DFT results

Crystal & Case & Functional & Remark & est. post-escape outward K.E. of Br (recoil energy 3.991 eV) [eV] & est. post-escape outward K.E. of Br (recoil energy 4.921 eV) [eV] \\
\hline
bare p(2×2) buckled-dimer (100) surface of germanium modified by adding 4.7 HBr per square nanometer & recoil ejection of Br from the surface, primary knock-on atom Br in the topmost position, 1 Br–Ge bond to the slab, directed along the normal toward vacuum, 1.28 nm² cell, 0 K & r2SCAN molecular dynamics & not checked against measurements & 0.12 & 1.23 \\